First-principles data

Task: estimate the PBEsol+D3(BJ) result for S1 Sb2 Se2 [Cc, #9] (remark: doubtful: it includes the strain energy of another functional's geometry).
Answer: ΔEf -0.1 eV atom⁻¹

Q: What does DFT (r2SCAN) give for SnPb2STe2 [P-3m1]?
A: The ΔEf is -0.5 eV atom⁻¹.